DFT results

r²SCAN gives ThSiN (R-3m) a mass per unit volume of 7.85 g/cm³, an E_hull (compound itself excluded from the hull) of -53 meV/atom and a cohesive energy (E_coh) of 6.45 eV per atom. PBE0 gives LaSbO3 (Pnma) a volume per atom of 16.9 Å³ per atom. r2SCAN+rVV10 predicts that Agᵢ in SnCd₃₀Se₁₆S₁₆ (Cm) (remark: may include the filling of a band) has a binding energy Eb of one inserted Ag atom of 0.04 eV. HSE06 gives the rubidium antimonide RbSb (P2₁/c) a calculated lowest direct bandgap of 1.23 eV and a bandgap calculated with spin–orbit coupling (SOC) of 1.14 eV. In the lab, RbSb (P212121) shows a band gap of 0.88 eV.